DFT results

* Al2MgSe4 in I-42m: r2SCAN+rVV10 (remark: without LO-TO splitting) highest zone-center phonon 420 cm⁻¹